HSE06 on r2SCAN+rVV10 geometries predicts that Zn-Ti co-doped wurtzite GaN with 16.7% Zn and 16.7% Ti on the cation sites (uniform switching path through layered-hexagonal, (0001) film, ε_biax = 0%, one quasirandom Ga32Zn8Ti8N48 cell) has a calculated band gap (at the transition state) of 2.30 eV.
optB88-vdW//rev-vdW-DF2 gives the dissociation of adsorbed Mo(CH2CHCHCH2)3 into adsorbed Mo(CH2CHCHCH2)2(CH2CHCCH2) and H on NH-precovered Mo(110) (9.1 NH per nm²) (surface cell area 1.75 nm²) (remark: the same calculation in rev-vdW-DF2 missed its lab check on clean surfaces' barriers; an adsorbed state may be short-lived; the layer has a lower arrangement that the search missed) an activation barrier from the adsorbed reactant of 0.65 eV.
DD-PBE0 on r2SCAN geometries gives an extra Ru atom in amorphous SrTiO3 (charge +1, Fermi level at mid-gap, mean over cells' lowest sites) (remark: not checked against measurements; a learned potential made the glass) a solution energy (against a free Ru atom) of -3.74 eV.
TASK predicts that an O vacancy near the interface of amorphous SiO2 on amorphous InGaZnO4 (0.1 Å into the amorphous SiO2 from interface 2) (remark: one site in one model; a metastable level in HSE06; the same calculation in HSE06 missed its lab check) has a transition level above valence band of amorphous InGaZnO4 (+1/0) of 0.21 eV.
CCSD(T)//ωB97X-D3(BJ) predicts that the gas-phase dissociative electron attachment e⁻ + Hnacnac → nacnac + H⁻ (parent molecule: N,N'-dimethyl-2,4-pentanediimine (enamine), nacnac: the neutral radical of the N,N'-dimethyl-2,4-pentanediiminato ligand) (remark: not checked against measurements) has a thermochemical threshold energy at 0 K of 3.14 eV.
harmonic transition-state theory on optB88-vdW//rev-vdW-DF2 predicts that the reaction Si2H6* + F* → SiH3SiH2* + HF* on Ru(0001) precovered with 11.8 F per nm² (1.02 nm² cell) (remark: the same calculation in rev-vdW-DF2 missed its lab check on clean surfaces' barriers; it may split as it lands; only an estimate, as no saddle converged) has a log10 of the forward rate constant in s⁻¹ (200 °C, per site at unit coverages) of 4.5, a log10 of the forward rate constant in s⁻¹ (300 °C, per site at unit coverages) of 6.0 and a log10 of the forward rate constant in s⁻¹ (400 °C, per site at unit coverages) of 7.1.
hybrid DFT (HSE06) gives polar orthorhombic (Pca21) Hf0.5Zr0.5O2 with Sc on 3.12% of the cation sites and H on 1.56% of the anion sites (stress-free, one quasi-random Zr16Hf15ScO63H cell, single domain, axis 1 the long one and 3 along the polarization as counted from fluorite) (remark: not checked against measurements) an elastic constant C44 of 92 GPa, an elastic constant C55 of 86 GPa and an elastic constant C66 of 126 GPa.
r2SCAN molecular dynamics predicts that one impact of a neutral 25 eV F atom on Si(100)-(2×1) with F-saturated dimers (1 F on each dimer Si) (polar angle 0°, aim 0.1 Å from highest Si, trajectory clearing F at 1.5 Å above the top by 0.59 Å and Si at the top by 0.10 Å, T_slab = 0 K, depth origin at the host's highest atom, positive downward) (remark: one trajectory, not a mean) has a gain in potential energy (at 0.6 fs) of -0.24 eV, a gain in potential energy (at 4.5 fs) of -0.18 eV, a gain in potential energy (at 8.5 fs) of 0.96 eV, a gain in potential energy (at 12.8 fs) of 8.59 eV, a gain in potential energy (at 16.9 fs) of 7.18 eV and a gain in potential energy (at 18.7 fs) of 2.57 eV.
transition-state theory on r2SCAN+rVV10 with PBEsol's prefactor gives a single Zr adatom at an A step (with a square microfacet) of Rh(111) (remark: this method missed its lab check on barriers; the slab's magnetism may be an artefact; the prefactor is assumed, and may be tenfold off) a rate per path of descending the step by exchange (25 °C) of 2.6e+06 s⁻¹, a rate per path of descending the step by exchange (100 °C) of 4.1e+07 s⁻¹, a rate per path of descending the step by exchange (250 °C) of 9.4e+08 s⁻¹ and a rate per path of descending the step by exchange (400 °C) of 5.3e+09 s⁻¹.
HSE06 ΔSCF on r2SCAN+rVV10 geometries predicts that a C atom (bonded to 3 H and N; C-N 1.46 Å) of intact adsorbed Sn(NMe2)4 on bare m-ZrO2(-111) surface (coverage = 0.75/nm2) (remark: not checked against measurements) has a core-level C 1s binding-energy shift (relative to C bonded to 3 H and N in gaseous Sn(NMe2)4) of -0.25 eV.
RPBE//rev-vdW-DF2 predicts that SiH3N(CH3)2(a) → SiH2N(CH3)2(a) + H(a) on Si-terminated C54-TiSi2(111) with 8.8 atoms/nm² of predeposited Si (surface cell area 1.36 nm²) has a reverse activation barrier from the separately adsorbed products of 1.33 eV and an energy of the transition state relative to the gas-phase reactant of 0.88 eV.
rev-vdW-DF2 predicts that the reaction Si2H6* + Cl* → SiH3SiH2* + HCl* on Si-terminated MnP-type RhSi(011) (axes b < a < c) precovered with 8.8 Cl per nm² (1.58 nm² cell) (remark: DFT didn't follow the whole path) has a Si-H distance in the transition state (breaking bond) of 2.02 Å, a H-Cl distance in the transition state (forming bond) of 1.53 Å, a magnitude of the transition state's imaginary frequency (rigid slab) of 763 cm-1, a net Bader charge on the adsorbate in the transition state of 0.12 e and a zero-point correction to the forward barrier of -0.08 eV.
r2SCAN ΔSCF on r2SCAN+rVV10 geometries gives a surface Zn atom (bonded to 3 O, and to O of the adsorbate; 1.4 Å below the adsorbate-free surface's top heavy atom) beside the adsorbed product of the step O-InEt2* + H2O → O-InEt(OH)* + C2H6 (earlier: InEt3 binds at O-H and loses Et as C2H6) on hydroxyl-covered wurtzite-type ZnO(0001) bearing 5.6 bridge-bonded OH groups per square nanometer (coverage = 0.92/nm2) (remark: its lab check passed, but had no case like this; the slab has an unscreened polarization field; the slab's own field lowers the top's lines by roughly 0.2 eV against the substrate's; its calibration, in a metal, may not carry over; the product may have lower forms) a core-level Zn 2p3/2 binding energy (from the vacuum level of the adsorbate-free surface, calibrated to one measured line) of 1023.99 eV.
r2SCAN+rVV10 gives the ligand transfer F* + Ga(CH3)3 → CH3* + GaF(CH3)2, which hands CH3 to a top In atom (originally bonded to 6 F) on InF3 (01-12) surface (1.17 nm² surface cell) (remark: not checked against measurements; a ligand has nearly transferred in the adsorbed state) an adsorption energy before reaction (negative if bound) of -1.39 eV.
DD-RSH-CAM + a hydrogenic model with r2SCAN's band mass predicts that Sr on Bi's site in rhombohedral Bi2Te3 (space group R-3m) (remark: spin-orbit coupling matters here, and is left out; this method missed its lab check) has a transition level above valence band (0/-1) of 0.00 eV and a transition level below conduction band (0/-1) of 0.70 eV.
BEEF-vdW on rev-vdW-DF2 geometries gives an ordered monolayer of the phosphonic acid C12H24F3O3P (R-PO(OH)2 → RPO3H* + H*, R = 12,12,12-trifluorododecyl, H* on a surface anion) on rutile SnO2, clean (110) surface (packing density 3.11 molecules/nm², 2 per supercell) (remark: this kind of calculation missed its lab check; sensitive to the slab's thickness; such changes were mostly too negative; a proton has passed between the heads, so the equation gives their average form) a change in work function on coating (the step in the vacuum level, with no band bending) of -0.69 eV.
ωB97M-V//ωB97X-D3(BJ) gives gaseous WCl5(OSiMe3) (name: pentachloro(trimethylsiloxo)tungsten) a W 5d share of the extra electron's orbital in the relaxed anion of 63 %, a Cl 3p share of the extra electron's orbital in the relaxed anion of 33 % and a root-mean-square radius of the extra electron's orbital in the relaxed anion of 1.8 Å.
ωB97M-V/SMD//B3LYP-D4 gives the reaction in which H2O2 keeps its own O–O bond while splitting the Zr–O bond of Zr(OH)3–OSi(OH)3 (a cluster model of zirconium silicate) in water (3 extra explicit H2O, [etchant] = 1 M, incoming ligand coordinates to the metal first) (remark: this method missed its lab check; includes the metal's uptake of water; the metal may hold too few waters; forms with a further bridge, which can be much lower, were left out) a Gibbs energy of the third intermediate relative to the separated reactants (with the bond whole and a new group other than water on the metal, 25 °C) of -57.2 kJ/mol, a Gibbs energy of the fourth transition state relative to the separated reactants (2 H transfers, 25 °C) of -11.7 kJ/mol, a Gibbs energy of the fourth intermediate relative to the separated reactants (with the bond whole and a new group other than water on the metal, 25 °C) of -20.3 kJ/mol, a Gibbs energy of the fifth transition state relative to the separated reactants (Zr-O breaks, 25 °C) of -0.3 kJ/mol and a Gibbs energy of the product complex relative to the separated reactants (25 °C) of -24.5 kJ/mol.
LAK on r2SCAN+rVV10 geometries gives Cl-doped 2H-WS2 (P63/mmc) with 1.56% of S sites substituted (5.7×10²⁰ cm⁻³) (bulk layered crystal, periodic neutral dopants, undoped r2SCAN+rVV10 lattice, site symmetry m, no SOC) (remark: not checked against measurements; another form is close in energy, and other methods may prefer it; other states lie between the host-like edges) a calculated change in the band gap on doping (between the host-like band edges) of -0.018 eV.
DLPNO-CCSD(T)/CBS//B3LYP-D4 plus ωB97M-V/SMD solvation predicts that H2O2(aq) + Y(OH)2(OHf(OH)3)(H2O)(aq) → Hf(OH)3(OOH)(aq) + Y(OH)3(H2O)(aq) (non-ionized species at 1 mol·L⁻¹ in pure water, solvent not modeled explicitly) (remark: checked against only a few measurements) has a Gibbs energy of reaction at 25 °C of 11.9 kJ/mol.
DFT (r2SCAN) predicts that an O vacancy with added NH near the interface of amorphous Al2O3 on amorphous InGaZnO4 (6.4 Å into the amorphous InGaZnO4 from interface 1) (remark: one site in one model; shallow levels aren't counted; the passivant doesn't stay bonded at the defect; the defect moves or rebonds away from this site; includes a wider rearrangement of the stack; a more oxidized form may be more stable; its depth differs with its charge) has a stable charge with the Fermi level at the VBM of amorphous InGaZnO4 of 6 e.
RPBE//r2SCAN+rVV10 gives the ligand transfer F* + Hhfac → hfac* + HF, which hands hfac to a top Hf atom (originally bonded to 5 F and 1 O) on amorphous HfO2 surface with an F coverage of 6.7 nm⁻² (1.19 nm² surface cell) (remark: not checked against measurements; one patch of a glass that a learned potential made; the surface is metastable, as it has a lower form) an energy of the most strongly bound state found (relative to the separated reactants) of -0.44 eV and a reaction energy (from the most strongly bound state found to the separated products) of 0.64 eV.
r2SCAN+rVV10 predicts that the band of the symmetric W-O stretch of O bonded to Mo and two W (mixed with the Mo-O stretch of O bonded to Mo and two W; one mode per cell) at the reacting site before the step MoO2Cl* → MoO2* + Cl* (earlier: MoO2Cl2 dissociates at its bond to Cl) on bare W(110) (1.1 nm² cell) (remark: such values missed their lab check in r2SCAN+rVV10; other bonds also changed, which the equation doesn't show) has a harmonic wavenumber of 441 cm-1.
r2SCAN+rVV10 predicts that zinc blende Al0.67Sc0.33N co-doped with 2.08% Zn and 2.08% Ti on the cation sites (unstressed, disorder represented by a single Al30Sc16TiZnN48 quasirandom cell) has an effective coordination number of Ti of 4.0, a mean bond length of Ti of 1.929 Å, an effective coordination number of N of 3.8 and a mean bond length of N of 1.952 Å.